First-principles data

- orthorhombic Cd₃Zn₂Se₄Te (space group Imm2, no. 44): SevenNet-l3i5 (machine-learned potential) G_H 16.02 GPa, Young's modulus (Voigt–Reuss–Hill average) 43.03 GPa, polycrystalline Poisson's ratio ν (Hill average) 0.343, isotropic aggregate V_P 3.541 km/s, polycrystalline shear wave velocity 1.731 km/s, elastic Debye temperature θ_D 189.9 K
- trigonal germanium ditelluride (space group P-3m1, no. 164): optB88-vdW (remark: without LO-TO splitting) top zone-centre optical mode 148 cm^-1
- tetragonal CsMg₄PAs₂ (space group P4/mmm, no. 123): vdW-DF3-opt1 lowest zone-centre optic mode frequency (negative when imaginary) 47.38 cm^-1
- tetragonal lanthanum oxytelluride (space group I4/mmm, no. 139), +2.25% uniaxial strain along [110]: r²SCAN average lateral strain -0.558 %
- Na3N (space group Pm-3m): HSE (remark: without LO-TO splitting) top zone-centre optical mode 388 cm^-1
- orthorhombic B₂Se₂ClF (space group Amm2, no. 38): rVV10 E_form -0.86 eV/atom
- ZnMg (space group R-3m): r²SCAN V/N 18.4 Å^3/atom
- hexagonal delafossite YCuO₂, +1.2% shear strain between [11-20] and [1-100]: DD-r²SCANH+SOC computed bandgap 4.53 eV; vs observed: unstrained YCuO2 (phase not stated): optical gap 3.5 eV
- monoclinic Y₂In₂Se₃S₃ (space group Cm, no. 8): r²SCAN+D3(BJ)-ATM V/N 27.2 Å^3/atom
- tetragonal MgCdTe₂ (space group I-42d, no. 122): PBEsol+D3 V/N 33.2 Å^3/atom
- orthorhombic Sr₂InSi (space group Amm2, no. 38): HSEsol (remark: without LO-TO splitting) top zone-centre optical mode 247 cm^-1
- WAu3 (space group P4/nmm): HSE E_form 0.24 eV/atom